Simulation summary

At the r2SCAN meta-GGA level, a periodically ordered alloy containing 1 Bi_W per 16 W lattice sites in tungsten (Im-3m) (neutral W15Bi cell of symmetry Pm-3m, in tension along [100], other stresses relaxed) shows a strain energy (at 1% tensile strain) of 1.6 meV/atom, a strain energy (at 2.5% tensile strain) of 9.7 meV/atom, a strain energy (at 5% tensile strain) of 35.9 meV/atom, a strain energy (at 7.5% tensile strain) of 74.7 meV/atom, a strain energy (at 10% tensile strain) of 122.2 meV/atom and a strain energy (at 12.5% tensile strain) of 173.9 meV/atom.